Calculated properties

| Formula | Theory | Result |
|---|---|---|
| 10^19.8 cm⁻³ Na-doped SnS from growth at 600 °C and anion share 0.3 | VASP (PBEsol with hybrid band edges) | log₁₀(p/cm⁻³) 19.80; acceptor transition level relative to the VBM 0.00140 eV; log10(compensating charge concentration [cm^-3]) 17.05; decimal logarithm of the solubility in atoms per cubic centimetre 20.18; dopant chemical potential relative to saturation -0.154 eV |
| 10^19.3 cm⁻³ Zn-doped GaAs from growth at 1000 °C and anion share 0.5 | Our DFT code (r2SCAN) | log₁₀(p/cm⁻³) 19.30; log10(compensating charge concentration [cm^-3]) 14; decimal logarithm of the solubility in atoms per cubic centimetre 20.75; dopant chemical potential relative to saturation -0.853 eV |
| WSe2, doped with 10^20.7 cm⁻³ Nb, grown at 1100 °C with anion share 0.3 and 10^−3.5 bar of hydrogen, annealed at 425 °C | Our DFT code (r2SCAN) | log₁₀(p/cm⁻³) 20.70; acceptor transition level relative to the VBM 0.0823 eV; decimal logarithm of the solubility in atoms per cubic centimetre 21.08; dopant chemical potential relative to saturation -0.265 eV |
| 10^18.8 cm⁻³ Be-doped GaAs from growth at 600 °C and anion share 0.6 | Our DFT code (r2SCAN) | log₁₀(p/cm⁻³) 18.80; decimal logarithm of the solubility in atoms per cubic centimetre 20.48; dopant chemical potential relative to saturation -0.676 eV |
| CuI, doped with 10^16 cm⁻³ S, grown at 350 °C with anion share 0.7 | VASP (PBEsol with hybrid band edges) | log₁₀(p/cm⁻³) 19.07; acceptor transition level relative to the VBM 0.327 eV; log10(compensating charge concentration [cm^-3]) 18.17; decimal logarithm of the solubility in atoms per cubic centimetre 18.22; dopant chemical potential relative to saturation -0.140 eV |
| 10^17.9 cm⁻³ P-doped ZnTe from growth at 475 °C and anion share 0.45 | Our DFT code (r2SCAN) | log₁₀(p/cm⁻³) 17.78; acceptor transition level relative to the VBM 0.0447 eV; dopant chemical potential relative to saturation -0.409 eV |
| 10^20.7 cm⁻³ Nb-doped WS2 from growth at 700 °C and anion share 1 | Our DFT code (r2SCAN) | log₁₀(p/cm⁻³) 20.70; dopant chemical potential relative to saturation 0.203 eV |
| 4H-SiC with aluminum doping of 10^20.4 cm⁻³ for a growth temperature of 2200 °C and an anion share of 1 | VASP (PBEsol with hybrid band edges) | log₁₀(p/cm⁻³) 18.08; log10(compensating charge concentration [cm^-3]) 18.35; dopant chemical potential relative to saturation 0.0354 eV |